Simulation summary

RPBE//r2SCAN+rVV10 run on Si(100)(2×1)-H, one H atop each dimer atom, etch step H2O2(g) → H2O (near the surface, with no covalent bond to it) + O (on a further Si and a further Si), with the surface's Si-Si parted (the first reaction of H2O2 near the Si-Ge back bond of (*Ge)2(*GeH)SiH; Ge in place of three of the site's Si neighbours), 1.18 nm² cell (remark: r2SCAN+rVV10 missed its lab check on barriers; another bond may react more easily) finished: activation barrier (from the adsorbed state) = 0.82 eV, transition-state energy (relative to the separated reactants) = 0.97 eV, reverse barrier = 4.92 eV, overall barrier (largest rise from any state to a later one) = 0.97 eV
HSE06-D3(BJ)//r2SCAN+rVV10 run on amorphous SiO2 with 4.1 OH per nm², etch step (*O)3SiCl + HCl(g) + H2O(g) → (*O)2SiCl2 + *OH + H2O(g) (HCl breaking the Si-O back bond, with H2O as the proton's relay), at the Si that starts bonded to O at 1.60, O at 1.62, O at 1.64 and Cl at 2.04 Å, whose 1.64 Å bond breaks, 1.45 nm² cell (remark: r2SCAN+rVV10 missed its lab check on barriers; one patch of a glass that a learned potential made; one site of one small amorphous model; the reference surface relaxed to a lower form; the surface is metastable, as it has a lower form) finished: activation barrier (from the adsorbed state) = 1.17 eV, transition-state energy (relative to the separated reactants) = 0.13 eV, reverse barrier (from the adsorbed products) = 1.82 eV
rev-vdW-DF2//r2SCAN+rVV10 run on amorphous HfO2 with 6.7 F per nm², ligand transfer F* + AlCl2(CH3) → Cl* + AlFCl(CH3), which hands Cl to a top Hf atom (originally bonded to 5 F and 1 O), 1.19 nm² cell (remark: r2SCAN+rVV10 missed its lab check on barriers; a higher saddle may lie on the way; one patch of a glass that a learned potential made; the surface is metastable, as it has a lower form) finished: activation barrier (from the adsorbed state) = 0.50 eV, transition-state energy (relative to the separated reactants) = -1.36 eV, reverse barrier (from the adsorbed products) = 0.33 eV, overall barrier (largest rise from any state to a later one, desorption included) = 1.86 eV
HSE06-D3(BJ)//r2SCAN+rVV10 run on β-Si3N4(0001) bearing 6.0 NH2 groups and 6.0 NH groups per nm², reaction N-MoF5* + N2H4 → N-MoF4(NHNH2)* + HF (co-reactant's ligand exchange; following N-H* + MoF6 → N-MoF5* + HF; the grafted Mo is bonded to one N of the surface; one surface proton has also moved), 1.50 nm² cell (remark: r2SCAN+rVV10 missed its lab check on barriers; a higher saddle may lie on the way; the saddle covers only a later part of the step) finished: activation barrier (from the adsorbed state) = 0.48 eV, transition-state energy (relative to the separated reactants) = -0.09 eV, reverse barrier (from the adsorbed products) = 0.53 eV, overall barrier (largest rise from any state to a later one, desorption included) = 0.67 eV
HSE06-D3(BJ)//r2SCAN+rVV10 with a CCSD(T) cluster correction run on hydrogen-passivated silicon (110) surface outside the reaction site, reaction SiH3CH3(g) → SiH2CH3* + H* (dissociative adsorption) at two bonded surface atoms (bare Ge and bare Ge), 1.25 nm² cell (remark: r2SCAN+rVV10 missed its lab check on barriers) finished: activation barrier (from the adsorbed state) = 0.80 eV, transition-state energy (relative to the separated reactants) = 0.36 eV, reverse barrier = 2.25 eV, overall barrier (largest rise from any state to a later one) = 0.80 eV